First-principles data

crystal	symmetry	system	functional	calculated widest gap near the Fermi level [eV]	calculated gap between filled and empty levels [eV]	experiment
K2TlSbCl6	R3	neutral Cl interstitial, 30-atom cell	HSE	3.042	0.000	-
silica	C2, #5	-	DD-RSH-CAM	11.43	11.43	SiO2 (amorphous, fused silica): band gap = 9.0 eV (298 K)